Calculated properties

With r²SCAN+rVV10//rev-vdW-DF2, we obtain for AlCl adsorbed on Al-terminated Al3Ti(110) (remark: the same calculation in rev-vdW-DF2 missed its lab check on binding energies) an adsorption free energy in the harmonic approximation at 200 °C and 10 Pa of -1.36 eV, an adsorption free energy in the harmonic approximation at 300 °C and 10 Pa of -1.13 eV and an adsorption free energy in the harmonic approximation at 400 °C and 10 Pa of -0.90 eV. Calculations on CH3CHCH2 on Ru(10-11) with rev-vdW-DF2 (remark: this method missed its lab check on binding energies) yield an adsorption free energy in the harmonic approximation at 200 °C and 10 Pa of -0.37 eV, an adsorption free energy in the harmonic approximation at 300 °C and 10 Pa of -0.11 eV and an adsorption free energy in the harmonic approximation at 400 °C and 10 Pa of 0.16 eV. With RPBE//rev-vdW-DF2, we obtain for CH3CCH adsorbed on Ni-terminated δ-Ni2Si(100) (axes b < a < c) (remark: the same calculation in rev-vdW-DF2 missed its lab check on binding energies) an adsorption free energy in the harmonic approximation at 200 °C and 10 Pa of 0.17 eV, an adsorption free energy in the harmonic approximation at 300 °C and 10 Pa of 0.43 eV and an adsorption free energy in the harmonic approximation at 400 °C and 10 Pa of 0.69 eV. With optB88-vdW//rev-vdW-DF2, we obtain for atomic F adsorbed on Si-terminated C49-TiSi2(021) (axes a < c < b) (remark: the same calculation in rev-vdW-DF2 missed its lab check on binding energies) an adsorption free energy in the harmonic approximation at 200 °C and 10 Pa of -4.16 eV, an adsorption free energy in the harmonic approximation at 300 °C and 10 Pa of -3.95 eV and an adsorption free energy in the harmonic approximation at 400 °C and 10 Pa of -3.74 eV. With RPBE//rev-vdW-DF2, we obtain for I2 adsorbed on Si-terminated NiSi2(111) (remark: the same calculation in rev-vdW-DF2 missed its lab check on binding energies) an adsorption free energy in the harmonic approximation at 200 °C and 10 Pa of 0.70 eV, an adsorption free energy in the harmonic approximation at 300 °C and 10 Pa of 0.93 eV and an adsorption free energy in the harmonic approximation at 400 °C and 10 Pa of 1.16 eV. Calculations on SiCl2 adsorbed on Si-terminated IrSi(011) (axes b < a < c) with RPBE//rev-vdW-DF2 (remark: the same calculation in rev-vdW-DF2 missed its lab check on binding energies; some starts fell apart, so it may be short-lived) yield an adsorption free energy in the harmonic approximation at 200 °C and 10 Pa of -0.92 eV, an adsorption free energy in the harmonic approximation at 300 °C and 10 Pa of -0.66 eV and an adsorption free energy in the harmonic approximation at 400 °C and 10 Pa of -0.40 eV. With r²SCAN+rVV10//rev-vdW-DF2, we obtain for AlBr adsorbate on Al-terminated γ-TiAl (110) (remark: the same calculation in rev-vdW-DF2 missed its lab check on binding energies; the slab's lower magnetic state isn't used) an adsorption free energy in the harmonic approximation at 200 °C and 10 Pa of -1.66 eV, an adsorption free energy in the harmonic approximation at 300 °C and 10 Pa of -1.42 eV and an adsorption free energy in the harmonic approximation at 400 °C and 10 Pa of -1.19 eV. Calculations on HCl adsorbed on Si-terminated ZrSi2(021) (axes c < a < b) with optB88-vdW//rev-vdW-DF2 (remark: the same calculation in rev-vdW-DF2 missed its lab check on binding energies; some starts fell apart, so it may be short-lived) yield an adsorption free energy in the harmonic approximation at 200 °C and 10 Pa of 0.78 eV, an adsorption free energy in the harmonic approximation at 300 °C and 10 Pa of 0.99 eV and an adsorption free energy in the harmonic approximation at 400 °C and 10 Pa of 1.19 eV. With optB88-vdW//rev-vdW-DF2, we obtain for PH3/β-Mo2N(001) (mixed Mo/N termination) (remark: the same calculation in rev-vdW-DF2 missed its lab check on binding energies) an adsorption free energy in the harmonic approximation at 200 °C and 10 Pa of -0.12 eV, an adsorption free energy in the harmonic approximation at 300 °C and 10 Pa of 0.09 eV and an adsorption free energy in the harmonic approximation at 400 °C and 10 Pa of 0.31 eV. With r²SCAN+rVV10//rev-vdW-DF2, we obtain for CH3CH(CH3)CH3* on mixed Ru/Si-terminated RuSi(110) (CsCl structure) (remark: the same calculation in rev-vdW-DF2 missed its lab check on binding energies) an adsorption free energy in the harmonic approximation at 200 °C and 10 Pa of 0.55 eV, an adsorption free energy in the harmonic approximation at 300 °C and 10 Pa of 0.77 eV and an adsorption free energy in the harmonic approximation at 400 °C and 10 Pa of 1.00 eV. Calculations on ZnF2 on W(110) with r²SCAN+rVV10//rev-vdW-DF2 (remark: the same calculation in rev-vdW-DF2 missed its lab check on binding energies; an adsorbate has partly split; some starts fell apart, so it may be short-lived) yield an adsorption free energy in the harmonic approximation at 200 °C and 10 Pa of -1.85 eV, an adsorption free energy in the harmonic approximation at 300 °C and 10 Pa of -1.63 eV and an adsorption free energy in the harmonic approximation at 400 °C and 10 Pa of -1.42 eV. Calculations on CH3CH(CH3)NCHCHNC(CH2)CH3 on the Al/Co-terminated (110) surface of CoAl with optB88-vdW//rev-vdW-DF2 (remark: the same calculation in rev-vdW-DF2 missed its lab check on binding energies) yield an adsorption free energy in the harmonic approximation at 200 °C and 10 Pa of -2.14 eV, an adsorption free energy in the harmonic approximation at 300 °C and 10 Pa of -1.79 eV and an adsorption free energy in the harmonic approximation at 400 °C and 10 Pa of -1.44 eV.